interstitial O at the asymmetric 52.2° grain boundary (3 -4 0)/(2 -11 10) (Σ75) in fcc Rh, site ranked 84 of 164 from the most stable by a learned potential, 0.92 solute atoms per nm² by DFT-r2SCAN (remark: not checked against measurements) -> segregation energy from its most stable site in bulk Rh (negative if bound) -0.71 eV